Computed values

compound & space group & case & method & remark & result \\
\hline
wurtzite GaN & P63mc & Fe on Ga's site next to Sc on Ga's site, charge +1, spin 2, about C1 symmetry, nucleus: Ga with 4 N at 1.92 to 1.97 Å, 3.24 Å from the atom with the most spin & DD-PBE0 on HSE06 geometries & the isotropic part lacks core polarization & isotropic hyperfine parameter a(⁶⁹Ga) 15.5 MHz; ⁶⁹Ga anisotropic hyperfine parameter b (A∥ = a + 2b) 1.79 MHz \\
the reaction CCHCHCHCC* → CCCHCHCC* + H* on Ir(100) & - & - & rev-vdW-DF2 & this method missed its lab check & energy barrier for the surface reaction from the adsorbed initial state 0.49 eV \\
clean Ru(0001) & - & band of the antisymmetric deformation of CH3 bonded to three Ru (2 modes per cell) at the reacting site before the step Me* → CH2* + H* (earlier: Me is adsorbed alone), 1.0 nm² cell & r2SCAN+rVV10 & not checked against measurements & infrared intensity I_⊥ (per cell, field perpendicular to the surface plane) 0.0 km/mol \\
bare amorphous HfO2 substrate & - & surface Hf atom (bonded to 5 O, and to F of the adsorbate; 1.7 Å below the adsorbate-free surface's top heavy atom) beside reacted HF (split into F (on Hf) and H (on O)), coverage 0.84 per nm² & r2SCAN ΔSCF on r2SCAN+rVV10 geometries & its lab check passed, but had no case like this; one small patch, and a learned potential made the glass; other products may be lower; less sure for a transition metal in a compound & Hf 4f7/2 BE shift from the substrate signal 0.32 eV; Hf 4f7/2 CLS in the initial-state approximation, relative to the substrate peak 0.05 eV; relaxation contribution to the Hf 4f7/2 chemical shift with respect to the substrate peak 0.27 eV \\
SiMe3(NMe2) adsorbed on hydroxylated α-Al2O3(1-102), with 4.1 terminal OH and 4.1 bridging OH per nm² & - & coverage 0.82 per nm², intact & RPBE-D3//r2SCAN+rVV10 & not checked against measurements & adsorption energy, negative when adsorption is favourable -0.82 eV \\
α-cristobalite SiO2(101) with 4.9 single silanols per nm² & - & etch step (*CH2)SiF(CH3)2 + HF(g) + H2O(g) → *CH3 + H2O(g) + SiF2(CH3)2(g) (HF breaking the last Si-C back bond, with H2O as the proton's relay), 1.63 nm² cell & HSE06-D3(BJ)//r2SCAN+rVV10 & - & lowest unoccupied eigenvalue of the reacted slab, referenced to the vacuum level, with no gas-phase products present -1.32 eV \\
HfC & Fm-3m & Cd migration by the vacancy mechanism, on C's site, paired with a vacancy of C & optB86b-vdW on r2SCAN geometries & the same calculation in r2SCAN missed its lab check & Q at fixed vacancy concentration 3.64 eV \\
protonolysis reaction SiHCl2OH(g) + H2O(g) → SiHCl(OH)2(g) + HCl(g) & - & - & transition-state theory with Eckart tunneling on r2SCAN-D4//ωB97X-D3(BJ) & the same calculation in ωB97M-V missed its lab check on rates; part of the path wasn't followed, so the barrier may be higher & log10 k at 100 °C (high-pressure limit, k in cm³ molecule⁻¹ s⁻¹) -20.9; log10 k at 200 °C (high-pressure limit, k in cm³ molecule⁻¹ s⁻¹) -19.5; log10 k at 300 °C (high-pressure limit, k in cm³ molecule⁻¹ s⁻¹) -18.5; log10 k at 400 °C (high-pressure limit, k in cm³ molecule⁻¹ s⁻¹) -17.8 \\
interstitial H in amorphous In-Sc oxide (In:Sc = 5:1) & - & - & r²SCAN & a learned potential made the glass; not checked against measurements; some of its traps are shallow in r2SCAN, and may ionise in a larger cell & standard deviation over sites of the energy difference ΔE (hydroxyl adjacent to two trapped electrons minus hydride) at charge -1 0.45 eV \\
zincblende CdTe & F-43m, #216 & zinc at an interstitial site, with the pure elements as reservoirs & HSE06 & a lower state may be missing; not checked against measurements & energy of defect formation with the Fermi level at the gap centre 0.94 eV; favoured charge state with the Fermi energy at the middle of the band gap 2 e; E_form at the VBM (q = +2) -0.64 eV; E_form at the VBM (q = 0) 1.90 eV \\
monoclinic ZrO2 & P21/c & Al on Zr's site next to C on O's site, charge 0, spin 1/2, on the O site with 3 Zr at a mean 2.09 Å, about C1 symmetry, nucleus: Zr with 7 O at 2.03 to 2.34 Å, 3.31 Å from the atom with the most spin & HSE06 & this charge is never the stable one; the isotropic part is numerically unsure by about 3 MHz; the isotropic part lacks core polarization & isotropic component of the ⁹¹Zr hyperfine tensor -8.77 MHz \\
the reaction CCHCHCHCC* → CCHCHCHC* + C* on Pt(111) & - & - & harmonic transition-state theory on rev-vdW-DF2 & this method missed its lab check on barriers & lg(k_fwd/s⁻¹) at 200 °C 1.0; lg(k_fwd/s⁻¹) at 300 °C 3.1; lg(k_fwd/s⁻¹) at 400 °C 4.6; log10 of the backward rate constant in site⁻¹ s⁻¹ at 300 °C and unit coverages -1.1 \\